Simulation summary

crystal, space group, case, functional, remark, γ_surf [J/m^2]
ordered CdS₀.₂₅Se₀.₇₅ (010) surface, "C2/m, No. 12", t_film = 5.9 Å, hybrid DFT (HSE06), doubtful: it includes the strain energy of another functional's geometry, 0.69
Co6Pd, R-3m, "(11-20) surface, 3.8 Å film", DFT (r2SCAN), -, 2.32
InGaAsSb, P3m1, "(11-20) surface, 6.5 Å film", DFT (PBEsol), -, 0.50
SnZn₂Sb₂ (100) surface, "I4cm, No. 108", t_film = 4.2 Å, BLYP, doubtful: it includes the strain energy of another functional's geometry, 0.12
Fe2Co3, R-3m, "(10-11) surface, 8.5 Å film", DFT (r2SCAN), not the ground state; doubtful: it includes the strain energy of another functional's geometry, 2.43
Cd₅OS₄ (100) surface, "I4̄m2, No. 119", t_film = 6.1 Å, DFT (PBEsol), "doubtful: the cells may differ in a second way, such as a distortion that only some of them made, so their differences needn't come from the stated change", 0.50
LaAu2ZnAl2, P-3m1, "(11-20) surface, 8.8 Å film", r²SCAN+SOC, doubtful: it includes the strain energy of another functional's geometry, 1.11
HfTaCN (112̄0) surface, "R3̄m, No. 166", t_film = 4.8 Å, hybrid DFT (HSE06), doubtful: it includes the strain energy of another functional's geometry, 3.29
Cu₂SnP₂ (101̄1) surface, "P3̄m1, No. 164", t_film = 5.9 Å, hybrid DFT (HSE06), doubtful: it includes the strain energy of another functional's geometry, 0.51
HgSnBi₂ (112̄0) surface, "R3̄m, No. 166", t_film = 8.8 Å, DFT (PBEsol), -, 0.45
Lu₅Ir₂ (110) surface, "C2/c, No. 15", t_film = 11.6 Å, vdW-DF2, doubtful: it includes the strain energy of another functional's geometry, 1.08
CoPd₂ (001) surface, "I4/mmm, No. 139", t_film = 16.6 Å, MACE-MPA-0 (machine-learned potential), -, 1.35
LiTlZnSe₂ (110) surface, "C2/m, No. 12", t_film = 11.6 Å, DFT (PBEsol), -, 0.47
NbNiB₂ (001) surface, "Pnma, No. 62", t_film = 12.2 Å, SevenNet-l3i5 (machine-learned potential), -, 2.63
ordered In₀.₂₅Ga₀.₇₅P₀.₇₅Sb₀.₂₅ (112̄0) surface, "P3m1, No. 156", t_film = 8.1 Å, DFT (PBEsol), -, 0.52
Rb₂PdH₂ (001) surface, "I4/mmm, No. 139", t_film = 12.7 Å, HISS, doubtful: it includes the strain energy of another functional's geometry, 0.10
ordered Cd₀.₄Hg₀.₆S₀.₂Te₀.₈ (010) surface, "Cm, No. 8", t_film = 4.5 Å, optPBE-vdW, doubtful: it includes the strain energy of another functional's geometry, 0.22
Sr₂ZnGeN (010) surface, "P2₁/m, No. 11", t_film = 9.4 Å, OFR2, doubtful: it includes the strain energy of another functional's geometry, 0.97
hexagonal BaBr₂ (101̄0) surface, -, t_film = 7.3 Å, hybrid DFT (HSE06), -, 0.18
Ta₂Mo₅ (001) surface, "I4/mmm, No. 139", t_film = 11.1 Å, EAM (force field), -, 2.33
SrPb₂F₆ (100) surface, "Immm, No. 71", t_film = 8.3 Å, PET-MAD-S 1.6 (machine-learned potential), -, 0.41
LiNbFeSn, F-43m, "(110) surface, 4.3 Å film", DFT (r2SCAN), -, 1.34
NiPS (110) surface, "P2₁/c, No. 14", t_film = 7.7 Å, DFT (r2SCAN), -, 0.87
Zr₂IrZn (010) surface, "P2₁/m, No. 11", t_film = 8.6 Å, SG4, doubtful: it includes the strain energy of another functional's geometry, 2.01